Calculated properties

At the DD-r2SCAN level, a silicon-on-carbon antisite paired with oxygen at an interstitial site in 4H-SiC (at a hexagonal (h) C lattice site, total spin moment 0 μB in the +2 charge state and 1 μB in the +1 charge state, a metastable rather than ground state in the +1 charge state) (remark: one charge is never the lowest (negative U)) shows a transition level above valence band (+2/+1) of 1.76 eV and a transition level below conduction band (+2/+1) of 1.75 eV.
At the r2SCAN+rVV10 on rev-vdW-DF2 geometries level, an ordered monolayer of the carboxylic acid C7H5F9O2 (R-COOH → RCOO* + ½ H2, R = 1H,1H,2H,2H-perfluorohexyl) on bare Ag(111) (2.78 molecules per nm², 1 per cell) (remark: this kind of calculation missed its lab check; such changes were mostly too negative) shows a change in work function on coating of 1.23 eV.